Simulation summary

Formula & Space group & System & Method & Remark & Result \\
\hline
BaMgPdAl(11-20) & R3m & 4.5 Å slab & HSE12s & - & electronic density of states near the Fermi level (within about 0.2 eV) 0.921 states/eV per atom \\
NiAgCu5 & I4mm & - & HSE06 & - & calculated band gap E$_{g}$ 0.00 eV \\
Ba3Fe2AlO9 & P-3m1 & Sr substituting for Ba (site 2 of 2), 1 in 9 & r2SCAN+rVV10 & doubtful: the cells may differ in a second way, such as a distortion that only some of them made, so their differences needn't come from the stated change & substitution energy E$_{sub}$ -0.48 eV \\
Fr$_{2}$NaFeCl$_{6}$(1 1 0) & Fm-3m & 14.6 Å slab & PBEsol & - & surface energy 0.20 J/m² \\
SrCa$_{7}$ & Fm-3m & Y dopant on a Sr site (YSr), 1/4 substitution & r2SCAN-L & doubtful: it includes the strain energy of another functional's geometry & substitution energy E$_{sub}$ 0.31 eV \\
Mg$_{2}$Ir$_{2}$Si & P4/mbm & - & r²SCAN & - & unit-cell parameter a 6.103 Å; lattice constant c 4.357 Å \\
LaY2Fe9 & R-3m & neutral Fe-on-Y antisite, 36-atom cell, from the pure elements & HSE06 & doubtful: it includes the strain energy of another functional's geometry & formation energy -0.92 eV \\
Rh$_{2}$PdSb & I4/mmm & Ni dopant on a Rh site (NiRh), 1/16 substitution & HSE06 & - & substitution energy E$_{sub}$ 0.26 eV \\
Sc$_{2}$SeS(11-20) & P6$_{3}$/mmc & 9.2 Å slab & r²SCAN & - & average distance from each atom to its closest neighbor 2.525 Å; z$_{max}$ − z$_{min}$ of the slab's atomic positions 7.790 Å; smallest interatomic separation 2.434 Å \\
HfTiNi2 & - & (11-20) film, about 8 Å thick (on the ordered crystal's own axes), with Pt for the outermost Ni & r²SCAN & - & calculated band gap E$_{g}$ 0.00 eV \\
Sn3O4 & Pbam & (100) surface, 18.2 Å film & HSE06 & - & EA 4.02 eV \\
Cu$_{2}$In$_{2}$Sb(1 0 0) & C2/m & 12.9 Å slab & r²SCAN & doubtful: it includes the strain energy of another functional's geometry & surface energy 0.53 J/m² \\